formula  system  method  remark  ⁷¹Ga NMR quadrupolar coupling parameter C_Q [MHz]  asymmetry parameter of the nuclear quadrupole interaction
amorphous InGaZnO4 (cooled at 3 K/ps)  Ga atom (bonded to 4 O and 1 H; to 4 O without the defect; 1.88 Å from the defect) at interstitial H (charge -1; as H on metal; nearest metals In at 1.8 Å, Ga at 1.9 Å, Ga at 2.5 Å, Ga at 2.8 Å and In at 3.8 Å)  r2SCAN meta-GGA  such values missed their lab check; a learned potential made the glass; usually not the lowest form at this charge; includes a lasting rearrangement of the glass  4.4  0.47